Calculations on BaAgTe2Se4 in I-42m, no. 121 with r²SCAN+rVV10 yield an imaginary part of the interband dielectric function at 0.5 eV of 61, an imaginary part of the interband dielectric function at 0.75 eV of 32, an imaginary part of the interband dielectric function at 1 eV of 15, an imaginary part of the interband dielectric function at 1.25 eV of 9.9, an imaginary part of the interband dielectric function at 1.5 eV of 6.8 and an imaginary part of the interband dielectric function at 2 eV of 5.7.

With r2SCAN, we obtain for Y3Sc in P63/mmc, no. 194 an imaginary part of the interband dielectric function at 3 eV of 9.6 and an imaginary part of the interband dielectric function at 5 eV of 4.5.

Calculations on FeCo2Pt in I-4m2 with r2SCAN yield an imaginary part of the interband dielectric function at 3 eV of 18 and an imaginary part of the interband dielectric function at 5 eV of 6.8.

Calculations on La3Rh7Pt2 in R-3m, no. 166 with r2SCAN yield an imaginary part of the interband dielectric function at 0.5 eV of 75, an imaginary part of the interband dielectric function at 0.75 eV of 71, an imaginary part of the interband dielectric function at 1 eV of 55, an imaginary part of the interband dielectric function at 1.25 eV of 45, an imaginary part of the interband dielectric function at 1.5 eV of 42 and an imaginary part of the interband dielectric function at 2 eV of 26.